r²SCAN gives Ga3InPSb3 (space group P3m1) (+2% uniaxial deformation along [0001], cell otherwise fixed) a lowest optical phonon at the zone centre (negative if imaginary) of 33.83 cm⁻¹. r²SCAN gives NbTiV4 (space group F-43m) a lowest optical phonon at the zone centre (negative if imaginary) of 78.02 cm⁻¹. GGA-PBEsol gives Mg2Pb2S3Se (space group R-3m) (at the lattice parameters of Pb2Cd2S3Se) a lowest optical phonon at the zone centre (negative if imaginary) of 45.91 cm⁻¹. GGA-PBEsol predicts that F6SrZn2 (space group C2/m) has a lowest optical phonon at the zone centre (negative if imaginary) of 72.41 cm⁻¹, a mean electronic relative permittivity of 2.283 and a long-wavelength refractive index (mean over directions) of 1.511.